r2SCAN+rVV10 predicts that the band of the rock of BH2 bonded to two Ge (mixed with the twist of BH2 bonded to two Ge; one mode per cell) at the reacting site after the step B2H6(g) → BH3* + BH3(g) (at the two atoms of one dimer (bare Ge and bare Ge)) on otherwise H-covered Si(001)-2×1, with its top layer of Ge (2.4 nm² cell) (remark: not checked against measurements; this method's intensities are noisy on Si and Ge, and weak ones by twofold or more; the product may have lower forms) has an infrared intensity (per cell, field normal to the surface) of 0.0 km/mol.
r2SCAN+rVV10 predicts that the band of the antisymmetric C-H stretch of CH3 bonded to Si (2 modes per cell) at the reacting site after the step O-H* + SiMe2(NMe2)2 → O-SiMe(NMe2)2* + CH4 on Q³ α-cristobalite SiO2(101) surface (4.9 SiOH nm⁻²) (1.6 nm² cell) (remark: not checked against measurements; the product may have lower forms) has an infrared intensity (per cell, field normal to the surface) of 5.7 km/mol.